Computed values

Gd2B3C2 (Cmmm), (010) surface, 13.6 Å film by GGA-PBEsol -> average nearest-neighbour interatomic distance 1.760 Å, distance between the top and bottom atomic planes of the slab 12.53 Å, smallest interatomic separation 1.419 Å
Y2AuZn (P4/mmm, no. 123), Pd at the Au position, 1 in 8 by HSEsol -> mean density of states in a window of roughly ±0.4 eV centred on E_F 0.484 states/eV per atom